Calculated properties

HSE run on TiGeTe4 (Cmc21, #36) finished: computed smallest direct gap = 0.75 eV
HSE run on Os2Si3 (Pbcn) finished: computed smallest direct gap = 1.43 eV, computed SOC-corrected band gap = 1.34 eV [observed: band gap 2.3 eV (Ru2Si3 type, orthorhombic, 300 K, direct)]
r²SCAN run on U2RhC2 (I4/mmm, #139) finished: atomic volume = 15.2 Å^3/atom
r²SCAN run on Mg2Ag6In (P42/mnm, #136) finished: atomic volume = 18.0 Å^3/atom
rev-vdW-DF2 run on β-InSe (P63/mmc) finished: ρ_calc = 5.43 g cm⁻³, E_hull (compound itself excluded from the hull) = -20 meV per atom [observed: density 5.55 g/cm³ (hexagonal)]
AMSET without the carriers' screening of phonons (r²SCAN's bands fitted to HSE06's, with spin-orbit coupling) run on Cu2SiS3 (Cmc21) finished: fraction of hole scattering due to polar phonons in the pure crystal at 600 K = 95 %, AMSET p-type PF_best/PF_worst at 600 K and the optimal doping for the best axis = 4.0, AMSET best-axis power factor S²σ at optimal hole doping at 600 K = 26.0 μW/(cm K²), AMSET-predicted p-type electrical conductivity at a carrier density of 10¹⁹ cm⁻³ and T = 600 K = 32 S/cm, μ_h (p = 10¹⁹ cm⁻³, 600 K, AMSET) = 20 cm²/(V s)
r²SCAN run on Ca2PtIrO6 (C2/m, #12) finished: computed energy band gap = 0.29 eV
r²SCAN run on RaCa2Y6O12(10-10) surface (P-6, #174) finished: specific surface energy = 1.04 J m-2